DFT results

isolated slab with 12 metal-atom layers built from bulk Fm-3m HfO2 in the (110) orientation, clean surface, symmetry-constrained; one-shot HSE06 on r2SCAN+rVV10 orbitals and geometries (remark: this method missed its lab check; keeps its phase only while its symmetry is held; the k-mesh can miss a band edge); bulk-referenced ionization potential (average of the two surfaces) 6.27 eV